{"formula": "unsupported 6-cation-layer (010) slab cleaved from ferroelectric o-Hf0.5Zr0.5O2 (Pca21)", "case": "polar axis c, Hf and Zr in alternate planes, 2×1 cell, bare, doped with 1 Si for Hf per 53 Å² cell, dopants in the outermost cation layer", "xc": "r2SCAN+rVV10", "remark": "not checked against measurements; the k-mesh can miss a band edge", "depth of the valence band maximum below the vacuum level of the face near the dopants [eV]": 7.90, "ionisation energy of the far face [eV]": 8.07, "electron affinity χ on the dopant side [eV]": 3.72, "electron affinity (EA) at the face farther from the dopants [eV]": 3.88, "calculated VBM–CBM gap (counting any surface states) [eV]": 4.2}